The reaction H2(g) → H* + H* (dissociative adsorption) at the two atoms of one dimer (bare As and bare As) on clean GaAs(001)-(2×4)β2 (at a top dimer, A<sub>cell</sub> = 2.55 nm²) was studied in ωB97M-V//r²SCAN+rVV10 (remark: r2SCAN+rVV10 missed its lab check on barriers), where its transition-state energy relative to the adsorbed state equals 3.08 eV, its ΔE‡ measured from the infinitely separated reactants equals 2.97 eV, its ΔE‡_rev equals 1.98 eV and its overall reaction barrier, maximum energy rise from any state to a subsequent state equals 3.08 eV.
N on O's site next to Ti on Hf's site in monoclinic HfO2 (space group P21/c) (in its lowest form at each charge) was studied in HSE (remark: not checked against measurements), where its (3+/2+) level relative to the valence band maximum equals 1.75 eV, its rate of change with pressure of E<sub>T</sub> − E<sub>V</sub> for the (+3/+2) level equals -19 meV/GPa and its pressure coefficient of the depth of the (+3/+2) charge transition level below the conduction band edge equals 19 meV/GPa.
Within HSE, Sb on Si's site in diamond cubic Si (space group Fd-3m) (remark: a further charge may be stable; this method missed its lab check) is found to have a most positive thermodynamically stable charge state of 1 e and a lowest thermodynamically stable charge state of 0.00 e.
An O atom (bonded to C, and to Zr of the surface; O-C 1.27 Å, O-surface Zr 2.20 Å) of intact adsorbed Mo(CO)6 on bare monoclinic ZrO2(-111) (coverage 0.75 per nm²) was studied in r²SCAN ΔSCF on r²SCAN+rVV10 geometries (remark: its lab check passed, but had no case like this), where its BE(O 1s) relative to E<sub>vac</sub> of the surface prior to adsorption (single-line experimental calibration) equals 536.19 eV, its O 1s binding energy shift relative to the substrate peak equals 1.04 eV, its O 1s CLS in the initial-state approximation, relative to the substrate peak equals 0.35 eV and its final-state contribution to the O 1s core-level shift relative to the substrate peak equals 0.69 eV.
gaseous GaMe2(CH2SiMe3) (name: dimethyl(trimethylsilylmethyl)gallium) was studied in binary-encounter-Bethe (BEB) theory on Hartree-Fock orbitals with an ωB97M-V threshold (remark: not checked against measurements), where its electron-impact TICS at 70 eV equals 23.5 Å², its electron-impact TICS at 100 eV equals 22.7 Å², its electron-impact TICS at 200 eV equals 17.9 Å², its electron-impact TICS at 500 eV equals 10.6 Å² and its electron-impact TICS at 1000 eV equals 6.45 Å².
orthorhombic Au<sub>2</sub>Al (space group Pnma, No. 62) (b is the shortest and c the longest lattice vector) was studied in r²SCAN, where its length of lattice vector a equals 6.807 angstrom, its b-axis lattice constant equals 3.247 angstrom and its c equals 8.953 angstrom.
an isolated pair of neutral Sc and La atoms (lowest electronic state found, the interaction energy over the bare nuclei's repulsion) was studied in scalar-relativistic r²SCAN (remark: not checked against measurements; r2SCAN's free La atom has a configuration that isn't the lowest in CCSD(T)), where its interatomic screening function at 1 Å separation equals 0.00978, its interatomic screening function at 1.1 Å separation equals 0.00701, its interatomic screening function at 1.2 Å separation equals 0.00509, its interatomic screening function at 1.3 Å separation equals 0.00368, its interatomic screening function at 1.4 Å separation equals 0.00263 and its interatomic screening function at 1.5 Å separation equals 0.00185.
The reaction Si(nBu)(OH)3 → C4H11O3Si* + H* (by O-H scission, opening one of the surface's Si-O bonds; Si(nBu)(OH)3 = butyltrihydroxysilane) on amorphous SiO<sub>2</sub> with 4.1 OH per 100 Å² of surface (slab cell with a surface area of 1.45 nm²) was studied in ωB97M-V//r²SCAN+rVV10 (remark: r2SCAN+rVV10 missed its lab check on barriers; one patch of a glass that a learned potential made; the slab has a lower form), where its ΔE‡ (from the adsorbed state) equals 0.99 eV and its transition-state level, with the zero of energy at the separated reactants equals -0.39 eV.
Within harmonic transition-state theory on optB88-vdW//rev-vdW-DF2, the reaction Ir(MeCp)(chd)* → Ir(chd)* + (MeCp)* on Ir(211) (chd: 1,3-cyclohexadiene) (remark: the same calculation in rev-vdW-DF2 missed its lab check on barriers) is found to have a log10 of the forward rate constant in s⁻¹ at 200 °C of 3.5, a log10 of the forward rate constant in s⁻¹ at 300 °C of 5.1, a log10 of the forward rate constant in s⁻¹ at 400 °C of 6.3, a log10 k<sub>b</sub> (s⁻¹ per site, unit coverages) at 300 °C of -6.9 and a reactive sticking coefficient at 300 °C (log10) of 0.0.
Within r²SCAN, an O atom (bonded to 3 Ga at 1.85 to 1.99 Å) in amorphous InGaZnO4 (defect-free, quenched sample 2) (remark: such values missed their lab check; a learned potential made the glass) is found to have a ¹⁷O QCC (C_Q) of -2.87 MHz and an electric field gradient asymmetry parameter of 0.83.
Within r²SCAN+rVV10, a bilayer of H-WSTe (S-W-Te from the bottom) on MoSe2 in AbA CbC stacking (sites lettered from the bottom, anions in capitals, strained to a common lattice) (remark: not checked against measurements) is found to have a valence band maximum at the Γ point with respect to the top-surface vacuum level of -3.861 eV, a wavefunction weight on layer 1 from the bottom at the valence band edge E<sub>v</sub> of 53 %, a wavefunction weight on layer 2 from the bottom at the valence band edge E<sub>v</sub> of 47 %, a conduction band edge E<sub>c</sub> at 0.56 of the Γ–K distance from the zone center, relative to the vacuum level on the upper side of -3.061 eV, a layer 1 character of the conduction-band minimum (bottom layer = 1) of 5 % and a layer 2 character of the conduction-band minimum (bottom layer = 1) of 95 %.
The etch step (*N)2Si(OH)2 + H2O(g) → (*N)Si(OH)3 + *NH (H2O breaking the Si-N back bond; once the site has reacted with 1 H2O; the site also has a dative bond to *NH2) on β-Si<sub>3</sub>N<sub>4</sub>(0001) surface with 6.0 NH<sub>2</sub> and 6.0 NH groups per nm² (A = 1.50 nm² per surface cell) was studied in RPBE//r²SCAN+rVV10 (remark: not checked against measurements), where its adsorption energy of the unreacted molecule (negative = exothermic) equals -0.25 eV.
Within PBE0-D3(BJ)/SMD//B3LYP-D4, the aqueous cleavage of the Si-Si bond of Si(BH3⁻)(SiH3)(OH)-SiH3 (a cluster model of silicon with boron) by OH⁻ (plus 3 explicit H2O, etchant conc. 1 M, proceeding associatively) (remark: this method missed its lab check; the change with temperature is unreliable; continuum solvation is poor at so high a charge) is found to have a lg(k/s⁻¹) per bond from Eyring theory at 80 °C and c(etchant) = 1 mol/L of -0.8.
SiO* dissociation to O* and Si* on CoSi(100) with mixed Co/Si termination was studied in optB88-vdW//rev-vdW-DF2 (remark: not checked against measurements), where its ΔE<sub>rxn</sub> (species adsorbed separately) equals 0.46 eV.
Within PBEsol on rescaled r²SCAN geometries, a pair of oxygen interstitials in cubic aluminum (Al) (space group Fm-3m, No. 225) (supercell of 108 sites, pair distance 2.68 Å, 1 shared host neighbour, each O with 4 neighbouring Al) (remark: not checked against measurements; takes r2SCAN's k-mesh correction, which is too large for this functional) is found to have a pair binding energy (positive when binding is favorable) of 0.282 eV.
gaseous RuI2(CO)4⁻ (doublet, in loosely held pieces, anion of: tetracarbonyldiiodoruthenium) was studied in ωB97X-D3(BJ), where its minimum Ru-I distance equals 2.701 angstrom and its minimum Ru-C distance equals 1.875 angstrom.